{"formula": "anatase TiO₂:Sc (2 Sc replacing Ti, 1 O vacancy, 24-formula-unit cell)", "case": "energetically preferred among the configurations studied, mechanically free, space group No. 25 (Pmm2)", "xc": "HSE06 on r2SCAN+rVV10 geometries", "remark": "not checked against measurements", "calculated electronic band gap [eV]": 3.76}
{"formula": "AlH₂F on the Al-terminated (110) surface of Al₃Ti", "xc": "RPBE//rev-vdW-DF2", "remark": "the same calculation in rev-vdW-DF2 missed its lab check", "adsorption energy E_ads (negative = bound) [eV]": -1.39, "reaction energy of formation from solid aluminum, gaseous HF and gaseous H₂ [eV]": -1.81}
{"formula": "Σ37 (743)[-111] symmetric tilt grain boundary in bcc Mo", "xc": "RPBE", "remark": "the same calculation in r2SCAN missed its lab check; may depend on the cell's size", "grain boundary formation energy [J m⁻²]": 1.426}
{"formula": "a-InGaZnO₄ (6.9 OH/nm²)", "case": "reaction O-InMe(dmp)* + H2O → O-In(OH)(dmp)* + CH4 (co-reactant's ligand exchange; following O-H* + InMe2(dmp) → O-InMe(dmp)* + CH4; the grafted In is bonded to two O of the surface; dmp = 3-dimethylaminopropyl), lateral cell size 1.16 nm²", "xc": "transition-state theory on HSE06-D3(BJ)//r2SCAN+rVV10", "remark": "r2SCAN+rVV10 missed its lab check on barriers; one patch of a glass that a learned potential made; the barrier may be largely the molecule's release from another site", "log10(r/s⁻¹) per free site from the gas at 1 Torr and 100 °C": -7.0, "log10(r/s⁻¹) per free site from the gas at 1 Torr and 200 °C": -5.0, "log10(r/s⁻¹) per free site from the gas at 1 Torr and 300 °C": -3.7, "log10(r/s⁻¹) per free site from the gas at 1 Torr and 400 °C": -2.7, "log10 of the rate constant (s⁻¹) for reaction from the adsorbed state at 100 °C": -5.3, "log10 of the rate constant (s⁻¹) for reaction from the adsorbed state at 200 °C": -1.3}
{"formula": "SrZrO₃ perovskite", "case": "film orientation (001), biaxial strain +1%, space group Pnma (No. 62), pseudocubic frame with a ≤ b", "xc": "DFT (PBEsol)", "remark": "the same calculation in PBEsol on the r2SCAN+rVV10 structure missed its lab check", "clamped-ion permittivity ε_∞,a": 4.69, "optical dielectric constant along the b axis": 4.69, "c-axis electronic dielectric constant": 4.64}
{"formula": "α-Al₂O₃", "case": "aluminum-site manganese, lowest-energy configuration for each charge state", "xc": "DD-r2SCAN", "remark": "not checked against measurements", "charge-state transition level (0/−1) referenced to the VBM [eV]": 4.74, "linear pressure coefficient of ε(0/-1) − E_VBM [meV/GPa]": 26, "pressure coefficient of the depth of the (0/-1) charge transition level below the conduction band edge [meV/GPa]": 24}
{"formula": "hexagonal Hf", "sg": "P6₃/mmc, hexagonal", "case": "glide on (0001) with slip vector 1/3[11̄00], 3% tensile strain normal to the plane, including the work done against the constant normal stress", "xc": "DFT (r2SCAN)", "remark": "not checked against measurements; this method probably overstates the magnetism", "unstable stacking fault energy γ_usf with relaxation only normal to the slip plane [mJ/m²]": 435, "normalized displacement at the GSFE curve maximum, with atoms relaxed only normal to the fault plane": 0.7, "theoretical shear strength from the maximum slope of the γ-surface slip path, with relaxation only perpendicular to the slip plane [GPa]": 5.89, "generalised stacking fault energy at complete slip, with relaxation restricted to the normal direction [mJ/m²]": 284}
{"formula": "RuAl", "sg": "Pm-3m", "case": "H migration by the interstitial mechanism, no tunneling, under 1 bar of H2, as if the solution stayed dilute and no compound formed", "xc": "PBEsol + harmonic transition-state theory on rescaled r2SCAN geometries and vibrations", "remark": "not checked against measurements", "log10 permeability in atoms/(m·s) at 100 °C": 13.7, "log10 permeability in atoms/(m·s) at 400 °C": 16.3, "log10 permeability in atoms/(m·s) at 800 °C": 17.4}
{"formula": "amorphous HfOF₂ (a-HfOF₂)", "case": "ligand transfer F* + SiCl4 → Cl* + SiFCl3, which hands Cl to a top Hf atom (originally bonded to 6 F), A = 1.39 nm² per surface cell", "xc": "transition-state theory on HSE06-D3(BJ)//r2SCAN+rVV10", "remark": "r2SCAN+rVV10 missed its lab check on barriers; a higher saddle may lie on the way; one site of one small amorphous model", "log10(rate/s⁻¹) per free site, from the gas at 1 Torr and 150 °C": -3.6, "log10(rate/s⁻¹) per free site, from the gas at 1 Torr and 250 °C": -2.8, "log10(rate/s⁻¹) per free site, from the gas at 1 Torr and 350 °C": -2.2, "log10 of the rate constant (s⁻¹) from the adsorbed state at 150 °C": 0.4, "log10 of the rate constant (s⁻¹) from the adsorbed state at 250 °C": 2.6, "log10 of the rate constant (s⁻¹) from the adsorbed state at 350 °C": 4.1}
{"formula": "amorphous 10:1:1 indium-gallium-zinc oxide", "case": "O atom (bonded to 2 In and 1 Ga; 3.18 Å from the defect) at an O vacancy (charge 0; the missing O was bonded to 3 In; nearest metals In at 1.4 Å, In at 2.1 Å, In at 2.2 Å, In at 3.2 Å and In at 3.6 Å)", "xc": "DFT (r2SCAN)", "remark": "not checked against measurements; a learned potential made the glass; with the core hole its sign may differ", "initial-state chemical shift of the O 1s binding energy from its mean in the defect-free film [eV]": -0.09, "initial-state ΔBE(O 1s) vs. the same atom without the defect [eV]": -0.24}
{"formula": "O vacancy near the interface, SiO₂ on Si₃N₄", "case": "5.1 Å from interface 1 in a-SiO₂, coordinated by 2 Si", "xc": "HISS", "remark": "one site in one model; includes a wider rearrangement of the stack; not converged with the cell's size; the same calculation in HSE06 missed its lab check", "(+2/0) charge transition level above the VBM of amorphous Si₃N₄ [eV]": 1.48}
{"formula": "w-AlN:B with B at 4.17% of cation sites", "case": "(0001) film, +2% biaxial strain, one Al₄₆B₂N₄₈ SQS, single-domain", "xc": "DFT (r2SCAN)", "remark": "not checked against measurements", "e33 [C/m²]": 1.84, "e31 [C/m²]": -0.43, "e15 [C/m²]": -0.09, "effective e31 of a clamped film [C/m²]": -1.02}
{"formula": "gas-phase reaction La(vinyl)3 → La(vinyl)2 + vinyl", "xc": "a collision-limit estimate on PBE0-D3(BJ)", "remark": "not checked against measurements", "log10 of an upper bound on the high-pressure rate constant in s⁻¹ at 200 °C": -16.1, "log10 of an upper bound on the high-pressure rate constant in s⁻¹ at 300 °C": -10.0, "log10 of an upper bound on the high-pressure rate constant in s⁻¹ at 400 °C": -5.8}
{"formula": "hexagonal Co", "sg": "P6₃/mmc, hexagonal", "case": "phosphorus atoms randomly occupying cobalt lattice sites, 12.0 per 100 host sites, ferromagnetic initial configuration, static lattice, directionally averaged, two-current model", "xc": "PBEsol + Kubo-Greenwood", "remark": "not checked against measurements; spin mixing could raise it", "electrical resistivity in the T → 0 limit [μΩ·cm]": 75.4, "ratio of residual resistivity ρ_0 to defect content [μΩ cm per % of sites]": 6.3}
{"formula": "HF attack on a Si(CH₃)₂(NH₂)-NHSiH₃ cluster representing SiCN with Si–N bond rupture in aqueous medium", "case": "3 additional explicit H₂O, etchant at 1 mol L⁻¹, associative reaction path", "xc": "LC-ωPBE-D3(BJ)/SMD//B3LYP-D4", "remark": "this method missed its lab check; in ωB97M-V/SMD it lies below a neighboring minimum, so is no barrier from that side", "TS2 free energy referenced to the free reactants (H-transfer step, T = 25 °C) [kJ mol⁻¹]": 20.5}
{"formula": "gas-phase reaction [Ge(NH2)2]2 → 2 Ge(NH2)2", "xc": "a collision-limit estimate on ωB97M-V//PBE0-D3(BJ)", "remark": "not checked against measurements; at the collision or kT/h limit", "log10 of an upper bound on the high-pressure rate constant in s⁻¹ at 400 °C": 13.1}